DFT results

| Compound | System | Method | Remark | Result |
|---|---|---|---|---|
| Al(dmap)I2 adsorbed on Al-terminated NiAl(100) | dmap: 1-dimethylamino-2-propoxide | rev-vdW-DF2 | some starts fell apart, so it may be short-lived | zero-point energy change on adsorption (ΔZPE) -0.03 eV; sum of net atomic Bader charges over the adsorbate -1.55 e; Δφ on adsorption at 1.49 nm² per adsorbate -0.41 eV; highest adsorbate normal-mode frequency (harmonic approximation) 3024 cm-1 |
| BH$_{2}$Cl on the (100) surface of rhodium | - | rev-vdW-DF2 | some starts fell apart, so it may be short-lived | zero-point energy change on adsorption (ΔZPE) -0.01 eV; sum of net atomic Bader charges over the adsorbate -0.18 e; Δφ on adsorption at 1.16 nm² per adsorbate -0.10 eV; highest adsorbate normal-mode frequency (harmonic approximation) 2496 cm-1 |
| AlCl adsorbed on Al/Cu-terminated η2-CuAl(001) (axes b < c < a) | - | rev-vdW-DF2 | - | zero-point energy change on adsorption (ΔZPE) 0.04 eV; Δφ on adsorption at 1.23 nm² per adsorbate 0.23 eV; highest adsorbate normal-mode frequency (harmonic approximation) 320 cm-1 |
| BHI2/Mo(111) adsorption system | - | rev-vdW-DF2 | some starts fell apart, so it may be short-lived | zero-point energy change on adsorption (ΔZPE) -0.01 eV; sum of net atomic Bader charges over the adsorbate -0.26 e; Δφ on adsorption at 1.2 nm² per adsorbate -0.29 eV; highest adsorbate normal-mode frequency (harmonic approximation) 2632 cm-1 |
| AlH2(MeCp) adsorbed on Al-terminated D023-ZrAl3(110) | - | rev-vdW-DF2 | - | zero-point energy change on adsorption (ΔZPE) 0.03 eV; sum of net atomic Bader charges over the adsorbate -1.24 e; Δφ on adsorption at 1.47 nm² per adsorbate -0.37 eV; highest adsorbate normal-mode frequency (harmonic approximation) 3122 cm-1 |
| Al(dmap)(CH3)2 adsorbed on Al/Cu-terminated θ-CuAl2(101) | dmap: 1-dimethylamino-2-propoxide | rev-vdW-DF2 | - | zero-point energy change on adsorption (ΔZPE) 0.03 eV; sum of net atomic Bader charges over the adsorbate -0.19 e; Δφ on adsorption at 1.88 nm² per adsorbate -1.17 eV; highest adsorbate normal-mode frequency (harmonic approximation) 3047 cm-1 |
| BF$_{3}$ on the (100) surface of iridium | - | rev-vdW-DF2 | - | zero-point energy change on adsorption (ΔZPE) 0.01 eV; sum of net atomic Bader charges over the adsorbate -0.05 e; Δφ on adsorption at 1.19 nm² per adsorbate -0.03 eV; highest adsorbate normal-mode frequency (harmonic approximation) 1391 cm-1 |
| chd adsorbed on Si/Ti-terminated Ti5Si3(0001) | chd: 1,3-cyclohexadiene | rev-vdW-DF2 | the program warned about an electronic state | zero-point energy change on adsorption (ΔZPE) 0.01 eV; sum of net atomic Bader charges over the adsorbate -1.06 e; Δφ on adsorption at 1.44 nm² per adsorbate -0.56 eV; highest adsorbate normal-mode frequency (harmonic approximation) 3104 cm-1 |
| Al(acac)(CH$_{3}$)$_{2}$ adsorbed on Al/Ru-terminated RuAl(110) | acac: acetylacetonate | rev-vdW-DF2 | - | zero-point energy change on adsorption (ΔZPE) -0.04 eV; sum of net atomic Bader charges over the adsorbate -0.99 e; Δφ on adsorption at 1.77 nm² per adsorbate -0.46 eV; highest adsorbate normal-mode frequency (harmonic approximation) 3035 cm-1 |